## Sn2Ge3Si3 [P1], P substituting for Ge (site 2 of 6), 1 in 12
DFT-PBEsol results
lattice constant a: 4.095 Å
lattice constant b: 7.117 Å
lattice constant c: 13.54 Å
mean distance from the doped site to its 4 nearest neighbours: 2.517 Å
change in volume per atom: -0.365 %

## TaAs2 (tantalum diarsenide) [C2/m], (1 1 0) surface plane, d_slab = 9.5 Å
hybrid DFT (HSE06) results
work function: 5.1 eV

## SnMgP2 [P3m1], C-for-P substitution (next to 1 Mg and 3 Sn), 1 in every 18 substituted
vdW-DF-cx results
remark: doubtful
net spin moment of the cell: 0.011 μB
largest spin moment on one atom: 0.001 μB

## Mo3WSeSTe6 [Pm]
SCAN results
remark: doubtful
mean electron mass: 0.51 m_e

## SnGe (11-20) surface [P3m1], 8.6 Å film with H-terminated surfaces
PBE+D3 results
ionization energy: 4.5 eV

## Al2TeSe, Bi-for-Se substitution in a sheet, 1 in every 9 substituted
PBE0@PBE results
remark: doubtful
calculated widest gap near the Fermi level: 1.403 eV

## cubic sodium metatantalate
DFT-PBE results
lattice constant a: 3.980 Å
density: 6.634 g/cm³
mean distance to the nearest neighbour: 2.155 Å
mean distance from Ta to its 6 nearest neighbours: 1.990 Å
measured: a = 3.888 Å (cubic perovskite type); NaTaO3 (perovskite type, Pnma): density 7.119 g/cm³ (X-ray cell volume)

## rock-salt yttrium monoantimonide
revPBE results
density of states within about 0.2 eV of the Fermi level: 0.142 states/eV per atom